At the r2SCAN level, Hf₂AuC [P6₃/mmc] shows an absorption cross section per unit volume of a small sphere in water from 400 to 700 nm of 18 μm²/μm³ and an absorption cross section per unit volume of a small sphere in water from 700 to 1350 nm of 6.6 μm²/μm³. According to r2SCAN, YAgGa₃ [I4mm] has an absorption cross section per unit volume of a small sphere in water from 400 to 700 nm of 10 μm²/μm³ and an absorption cross section per unit volume of a small sphere in water from 700 to 1350 nm of 3.6 μm²/μm³. According to r2SCAN, ordered Ba₀.₅Sr₀.₅Ag₂ [Immm] has an absorption cross section per unit volume of a small sphere in water from 400 to 700 nm of 33 μm²/μm³ and an absorption cross section per unit volume of a small sphere in water from 700 to 1350 nm of 8.0 μm²/μm³. According to r2SCAN, Y4Ni3Au [Pmm2] has an absorption cross section per unit volume of a small sphere in water from 400 to 700 nm of 20 μm²/μm³ and an absorption cross section per unit volume of a small sphere in water from 700 to 1350 nm of 5.5 μm²/μm³.